We ran r²SCAN on ordered Hf0.5Ti0.5Sn (P4/mmm, #123) (on the lattice of HfTiAl2) and found that its average nearest-neighbor distance ⟨dNN⟩ is 2.896 angstrom and its mean distance between the tin site and the 12 closest atoms is 2.906 angstrom.
When cubic BaF2 (Fm-3m) (started as fluorite) is calculated with PET-MAD-S 1.6 (machine-learned potential), the mean phonon thermal conductivity κph at a temperature of 300 K is 8.308 W m-1 K-1 and the isotropic average of the lattice thermal conductivity tensor at 300 K in the absence of isotopic disorder is 8.330 W m-1 K-1. Experiment gives it a thermal conductivity of 11.7 W/(m K).
When BaPdIn (P-6m2) is calculated with GGA-PBEsol, the lowest q = 0 optical phonon frequency ν_opt (minus sign if imaginary) is 57.42 cm⁻¹.
We ran LDA on ZnY2GeO6 (R3, #146) and found that its formation energy per atom is -2.88 eV per atom.
When MgHg2Te3 (I-4m2) is calculated with HSE, the calculated direct band gap is 0.873 eV.
When Ca2AsPS6 (R3, #146) (+1% biaxial strain in the (0001) plane) is calculated with LDA, the E_strain is 1.344 meV atom⁻¹ and the mean in-plane normal stress in the tension-positive convention is 0.931 GPa.
We ran r²SCAN on Au3Ni (P4/mmm, #123) and found that its electrical resistivity at 300 K is 3.4 micro-ohm cm.
We ran GGA-PBEsol on ordered In0.5Al1.5NP (P3m1, #156) and found that its C33 is 237.4 GPa, its C44 is 39.96 GPa, its ν (Hill average) is 0.311, its calculated Vickers hardness (empirical relation) is 6.945 GPa, its speed of sound (longitudinal, polycrystalline) is 6.729 km s⁻¹ and its transverse acoustic velocity vT in polycrystalline form is 3.524 km s⁻¹.
When ordered Ga0.75Al0.25P0.25As0.75 (R3m, #160) (at 2 GPa) is calculated with HSE, the calculated direct band gap is 2.013 eV.
We ran MACE-MPA-0 (machine-learned potential) on Co4MoTi5 (P4/mmm, #123) (+1.5% biaxial strain in the (110) plane) and found that its E_strain is 3.608 meV atom⁻¹ and its mean in-plane normal stress in the tension-positive convention is 2.716 GPa.
When La3KCs2Te5Se (P1, #1) is calculated with PET-MAD-S 1.6 (machine-learned potential), the formation energy per atom is -1.85 eV per atom.
We ran BEEF-vdW on InFeSc (I4mm, #107) and found that its net spin moment is 0.36 μB per atom.